Calculated properties

Within ωB97M-V//r2SCAN+rVV10, the reaction O-[C10H23Si]* + Hf(NMe2)4 → O-Hf(NMe2)3* + [C10H23Si]NMe2 (Hf(NMe2)4 = tetrakis(dimethylamido)hafnium) at a full inhibitor layer of (dimethylamino)dimethyl(octyl)silane (bound by SiMe2(nOct)(NMe2) + H* → SiC10H23* + C2H7N; 2.8 per nm²) on amorphous SiO2 with 4.1 OH per nm² (1.45 nm² cell) (remark: not checked against measurements; one patch of a glass that a learned potential made; the slab has a lower form) is found to have an ETS − E(separated reactants) of 1.39 eV, an ETS − EIS, with the adsorbed state as initial state (IS) of 2.56 eV, a final-state energy with products adsorbed, relative to reactants at infinite separation of 0.51 eV and a ΔE_rxn (separated reactants → separated products) of 0.57 eV.